DFT results

SiS2 (Pnnm)
functional: AFQMC
cohesive energy Ec: 4.021 eV/atom
experiment: SiS2 (Ibam): cohesive energy = 4.21 eV per atom (heats of formation)

LaHBrI (R3m), 0.5 GPa
functional: LDA
theoretical minimum direct energy gap: 3.104 eV

Ta2TiWC2 (P3m1)
functional: r²SCAN
ΔHf: -0.61 eV/atom

Pb3CdSnTe5 (R3m)
functional: rev-vdW-DF2
electron band mass: 0.12 mₑ

Ba6Se3Te2S (C2/m)
functional: revPBE0
isotropic aggregate VS: 2.061 km/s
Debye temperature ΘD from the average sound velocity: 200.6 K

Mg3Hf3Ni5Pd (Cmm2)
functional: GGA-PBEsol
speed of sound (longitudinal, polycrystalline): 4.305 km/s
isotropic aggregate VS: 2.279 km/s
Debye temperature ΘD from the average sound velocity: 304.8 K

ZrNiSb (P63mc)
functional: PET-OMat-S (machine-learned potential)
modulus of rigidity (Hill average): 58.39 GPa
aggregate Young's modulus Y (VRH): 149.5 GPa
second-order elastic constant C11: 199.0 GPa
second-order elastic constant C12: 97.45 GPa
second-order elastic constant C13: 73.88 GPa
second-order elastic constant C33: 149.9 GPa

Zn4AsPN6 (Cm)
functional: vdW-DF3-opt1
ΔHf: -0.30 eV/atom

InB3As4 (R3m), 10 GPa
functional: GGA-PBEsol
density of states within about 0.2 eV of the Fermi energy: 0.201 states/eV per atom

ScPtZn (I4mm)
functional: PET-OMat-S (machine-learned potential)
remark: without LO-TO splitting
highest-frequency Γ mode without LO–TO splitting: 266 cm^-1

ordered In0.25Al0.75N (Amm2), biaxially strained by -1.5% in the (001) plane
functional: r²SCAN
theoretical energy band gap: 2.46 eV

ordered Zn0.5Mg0.5 (R-3m)
functional: GGA-PBEsol
softest optical mode frequency at q = 0 (negative if unstable): 76.80 cm^-1

SrPd2In (P63/mmc), +1% uniaxial strain along [11-20]
functional: PET-OMat-S (machine-learned potential)
atomic volume: 24.3 A^3/atom

Nb4InB2P (P-6m2)
functional: MACE-MPA-0 (machine-learned potential)
softest optical mode frequency at q = 0 (negative if unstable): 82.32 cm^-1

TiPtAl (P63/mmc), uniaxial [11-20] strain of -1.2%
functional: PET-MAD-S 1.6 (machine-learned potential)
energy difference ΔE with respect to the unstrained lattice: 1.226 meV/atom
stress along the uniaxial loading direction (positive for tension): -2.217 GPa

BSe (R-3m), biaxially strained by -0.8% in the (0001) plane
functional: rev-vdW-DF2
remark: doubtful: the cell may not be fully relaxed
atomic volume: 16.1 A^3/atom

RbNaZn2P2 (P4mm)
functional: r²SCAN
ΔHf: -0.50 eV/atom

TaNb3AsBi3 (Pmm2)
functional: MACE-MPA-0 (machine-learned potential)
atomic volume: 21.7 A^3/atom

SiI4 (I-42m)
functional: LDA
softest optical mode frequency at q = 0 (negative if unstable): 31.72 cm^-1

ordered ZrIn0.5Al0.5 (P4/mmm)
functional: SG4
ΔHf: -0.44 eV/atom

Hf2N2Se (P-3m1)
functional: PET-OMat-S (machine-learned potential)
isotropic average of the lattice thermal conductivity tensor at 300 K: 13.82 W/(m·K)
lattice thermal conductivity perpendicular to the c axis at 300 K: 17.42 W/(m·K)
lattice thermal conductivity parallel to c (300 K): 6.619 W/(m·K)
direction-averaged lattice contribution to the thermal conductivity at 300 K with every element isotopically pure: 14.81 W/(m·K)

NbSi3CGe3 (Amm2)
functional: HSE
remark: without LO-TO splitting
highest-frequency Γ mode without LO–TO splitting: 807 cm^-1

BeCd2ZnTe4 (R3m)
functional: PBE0+SOC
theoretical energy band gap: 2.22 eV

Ta4C2PS (P-6m2), cell parameters taken from V4C2PS
functional: HSE
density of states within about 0.2 eV of the Fermi energy: 0.282 states/eV per atom